DFT results

- AlN in P63mc, N primary knock-on atom (PKA), wurtzite structure, bonded to 4 Al, 192-atom cell at 0 K, kicked about 3° off the line of one of its bonds, away from that neighbour, 68° from pointing at a bonded neighbour, 106° from the c axis, on a line that passes 1.4 Å from the N atom 4.1 Å ahead, one trajectory after a recoil of 22.6 eV: RPBE on r2SCAN geometries (remark: not checked against measurements) total formation energy of the relaxed residual defects 9.29 eV
- MoN in Pnma, vacancy-mediated W diffusion, on Mo's site, paired with a vacancy of Mo, axes b < c < a: optB86b-vdW on r2SCAN geometries (remark: not checked against measurements; the perfect host can distort, which makes this less sure; activation energies built on it missed their lab check) migration energy along [100] 2.98 eV, upper bound on the 3D migration barrier 3.17 eV, highest saddle-point energy for solute jumps, relative to the most stable solute–vacancy pair 2.58 eV
- hydroxylated monoclinic HfO2(-111), with 2.3 terminal OH and 2.3 bridging OH per nm², reaction aniline → NHPh* + H* (by N-H scission), 1.31 nm² cell, gas at 10 Pa: transition-state theory on optB88-vdW//r2SCAN+rVV10 (remark: r2SCAN+rVV10 missed its lab check on sticking probabilities; the adsorbed and transition states count from slightly different forms of the surface; the product can fall back, so it assumes a further step that takes 1 s; the reference surface relaxed to a lower form; the surface rearranged as it relaxed; with estimated vibrations) log10 of the net rate per site in s⁻¹ at 150 °C, ignoring competing reactions -8.0, log10 of the net rate per site in s⁻¹ at 250 °C, ignoring competing reactions -6.4, log10 of the net rate per site in s⁻¹ at 350 °C, ignoring competing reactions -6.6, log10 of the net rate per site in s⁻¹ at 450 °C, ignoring competing reactions -7.4
- aqueous wet-etch step in which water, with help from HF, breaks the Si-F bond of the fluorinated SiO2 model cluster Si(OSiH3)(OH)2-F, 3 further explicit waters, etchant at 1 mol/L, associative path: ωB97M-V/SMD//B3LYP-D4 (remark: this method missed its lab check; the change with temperature is unreliable) Δ‡G at 80 °C (greatest increase from the reactants or any preceding local minimum) 87.4 kJ mol⁻¹, log10 of the Eyring rate constant per bond (s⁻¹) at 80 °C and 1 M etchant -0.1